First-principles data

Formula, Symmetry, System, measured, Theory, Result
SnSiCS, -, sheet, -, PBE+D3(BJ), a-axis lattice constant 3.484 Å; mean nearest-neighbour (NN) spacing 2.011 Å; thickness excluding van der Waals radii 3.914 Å
D0a Ni₃Mo, -, -, "a = 5.06 Å (oP8, on the paper's own axes)", PBE, a-axis lattice constant 4.238 Å; unit-cell parameter b 5.031 Å; c 4.465 Å; crystal density 9.490 g/cm^3; mean nearest-neighbour (NN) spacing 2.509 Å; average nearest-neighbor distance around Mo (CN = 12) 2.566 Å
SnS₂, -, "sheet, two monolayers in the same orientation, sulfur above sulfur", -, PBE+D3(BJ), a-axis lattice constant 3.654 Å; mean nearest-neighbour (NN) spacing 2.579 Å; thickness excluding van der Waals radii 9.561 Å; center-to-center interlayer distance 6.592 Å
ZrTe₂, -, "sheet, 180°-twisted bilayer, Te-on-Te stacking", -, PBE+D3(BJ), a-axis lattice constant 3.888 Å; mean nearest-neighbour (NN) spacing 2.892 Å; thickness excluding van der Waals radii 11.02 Å; center-to-center interlayer distance 7.357 Å
orthorhombic Pd₂GeSi, "Pmc2₁, No. 26", -, -, PBE, a-axis lattice constant 3.496 Å; unit-cell parameter b 6.280 Å; c 5.766 Å; crystal density 8.226 g/cm^3; mean nearest-neighbour (NN) spacing 2.484 Å; average nearest-neighbor distance around Pd (CN = 6) 2.568 Å
GaInSSe, -, "sheet, bilayer, parallel stacking, Se over In", -, r²SCAN+D3(BJ), a-axis lattice constant 3.805 Å; mean nearest-neighbour (NN) spacing 2.491 Å; thickness excluding van der Waals radii 13.09 Å; center-to-center interlayer distance 8.128 Å
In₂SeS, -, "sheet, bilayer, one layer rotated by 180°, S directly above Se", -, PBE+D3(BJ), a-axis lattice constant 3.940 Å; mean nearest-neighbour (NN) spacing 2.596 Å; thickness excluding van der Waals radii 14.22 Å; center-to-center interlayer distance 8.932 Å
FeBr2, -, "sheet, two layers, parallel, Br over a deeper Br", -, r²SCAN+rVV10, a-axis lattice constant 3.701 Å; mean nearest-neighbour (NN) spacing 2.605 Å; thickness excluding van der Waals radii 9.232 Å; center-to-center interlayer distance 6.251 Å
TaS₂, -, "sheet, bilayer, parallel stacking, S over Ta", -, r²SCAN+D3(BJ), a-axis lattice constant 3.367 Å; mean nearest-neighbour (NN) spacing 2.466 Å; thickness excluding van der Waals radii 9.102 Å; center-to-center interlayer distance 6.063 Å
Bi₂PbTe₄, -, "sheet, two monolayers in the same orientation, tellurium above tellurium", -, rev-vdW-DF2, a-axis lattice constant 4.437 Å; mean nearest-neighbour (NN) spacing 3.141 Å; thickness excluding van der Waals radii 26.68 Å; center-to-center interlayer distance 15.28 Å
orthorhombic Ga₂InN₃, "Imm2, No. 44", -, -, PBE, a-axis lattice constant 3.319 Å; unit-cell parameter b 10.00 Å; c 4.727 Å; crystal density 6.271 g/cm^3; mean nearest-neighbour (NN) spacing 1.999 Å; average nearest-neighbor distance around Ga (CN = 4) 1.982 Å
BiSbTe3, -, "sheet, two layers, turned 180°, Te over Te", -, PBE+D3(BJ), a-axis lattice constant 4.284 Å; mean nearest-neighbour (NN) spacing 3.050 Å; thickness excluding van der Waals radii 18.76 Å; center-to-center interlayer distance 11.26 Å
ZrSSe, I212121, -, -, PBE, a-axis lattice constant 6.159 Å; unit-cell parameter b 6.319 Å; c 10.81 Å; crystal density 3.194 g/cm^3; mean nearest-neighbour (NN) spacing 2.461 Å; average nearest-neighbor distance around Zr (CN = 4) 2.483 Å
cubic SnAlZr₆, "Pm-3, No. 200", -, -, r2SCAN, a-axis lattice constant 5.591 Å; crystal density 6.585 g/cm^3; mean nearest-neighbour (NN) spacing 2.847 Å; average nearest-neighbor distance around Zr (CN = 14) 3.249 Å
ScInN2, R-3m, -, -, PBE, a-axis lattice constant 3.283 Å; c 15.75 Å; crystal density 6.366 g/cm^3; mean nearest-neighbour (NN) spacing 2.286 Å; average nearest-neighbor distance around Sc (CN = 6) 2.265 Å
monoclinic ReMoS₂Se₂, "Cm, No. 8", -, -, PBE+D3(BJ), a-axis lattice constant 12.50 Å; unit-cell parameter b 3.171 Å; c 5.559 Å; crystal density 7.690 g/cm^3; mean nearest-neighbour (NN) spacing 2.428 Å; β (conventional cell) 98.73 °